Simulation summary

Task: estimate the r2SCAN result for CaMgIn in No. 129.
Answer: volume 27.9 Å³ per atom

Q: What does r2SCAN give for LaMg9Zn2 in No. 141?
A: The volume is 22.4 Å³ per atom.

Task: estimate the r2SCAN result for Pb6O(BO3)3F in No. 57.
Answer: volume 16.5 Å³ per atom

Task: estimate the r2SCAN result for SrIrGe2Si in No. 107.
Answer: volume 19.6 Å³ per atom

Q: What does r2SCAN give for Na2ScPaSe4 in No. 10?
A: The volume is 24.6 Å³ per atom.

Task: estimate the r2SCAN result for GaPO3S in No. 1.
Answer: volume 16.8 Å³ per atom

Task: estimate the r2SCAN result for ZrRh5Si in P4/mmm.
Answer: volume 14.9 Å³ per atom

Q: What does r²SCAN+rVV10 give for Li2CuAt3 in No. 9?
A: The volume is 33.3 Å³ per atom.